With an independent-particle absorption spectrum (r2SCAN, shifted to HSE06's gap), we obtain for Sc2Ti2O7 in C2/m (gap: HSE06, wavelength: 589, thickness: 500) a theoretical optical absorption edge minus bandgap of 0.16 eV, a real part of the complex refractive index at 589 nm of 2.03 and a 589 nm birefringence of 0.073. With hybrid DFT (HSE06), we obtain for NaAgGa2O4 in I-4 a net spin moment of 0.00 μ_B/atom. With DFT (r2SCAN), we obtain for Ti6CN in P-31c an intermediate-to-maximum principal plasma frequency ratio of 1, a solar absorptance α_s (flat surface) of 45 %, a daylight transmittance at a film thickness of 10 nm of 25 %, a plasmonic quality factor −ε_1/ε_2 at 633 nm of 0.04, a spectral reflectance at 633 nm of 56 % and an absolute reflectance anisotropy between polarizations at 633 nm of 7 points. Calculations on wurtzite-stannite Cu2MgSiSe4 with DFT (r2SCAN) yield a ρ_calc of 4.69 g/cm3, a ΔE vs. competing phases of 13 meV per atom and an atomisation energy per atom of 3.68 eV per atom. Experiment gives it a density of 4.676 g/cm³ (orthorhombic, single crystal, calculated from X-ray cell). With r2SCANh, we obtain for HfSnO4 in P2/c a high-frequency dielectric constant of 4.04, a frequency of the softest optical mode at the Brillouin-zone center of 119 cm⁻¹ and a highest optical phonon frequency for q → 0 including the nonanalytic term of 775 cm⁻¹. With DFT (r2SCAN), we obtain for the NdNiGe2 (001) surface in Cmcm (no spin) an electron work function of 3.99 eV. With DFT (r2SCAN), we obtain for Gd4AsSe3 in I4/mmm a bulk modulus B_0 of 79 GPa. With hybrid DFT (HSE06), we obtain for Mn2Sc2O7 in Fd-3m a HSE06 maximum zone-center phonon frequency without the non-analytical term correction of 810 cm⁻¹, an absolute Raman efficiency of the dominant line above 50 cm⁻¹ at the HSE06 level of 691.1 10⁻⁹ per cm and steradian, a total Raman dS/dΩ (HSE06, non-LO modes with ω > 50 cm⁻¹) of 1431.1 10⁻⁹ per cm and steradian, a strongest-peak-to-total Raman area ratio A_peak/A_total (HSE06) of 48 % and a HSE06 Raman shift of the most intense line of 537 cm⁻¹. With HSE06 with spin-orbit coupling where it matters, at 300 K, we obtain for CuZn2GaS4 in I-42m an electron density-of-states effective mass (HSE06) of 0.20 m₀. With DFT (r2SCAN), we obtain for Li2HgGeO4 in I-42m an ε_s of 11.5. Calculations on Sr2Cu2ZrSe5 in C2/m with hybrid DFT (HSE06) yield a theoretical direct gap E_g^dir of 0.98 eV, a ρ_calc of 5.53 g/cm3 and a ΔE vs. competing phases of 10 meV per atom. With DFT (r2SCAN), we obtain for the ScZrOs2 (110) surface in Fm-3m a γ_surf of 2.53 J m-2.